Computed values

compound; symmetry; theory; result
MoNAs; C2/m; DFT-r2SCAN; ⟨d_NN⟩ (N site, 6-fold coordination) 2.329 Å
La2PdIrGa4; Amm2; DFT-r2SCAN; lowest zone-center optical phonon frequency (negative if imaginary) 61.90 cm^-1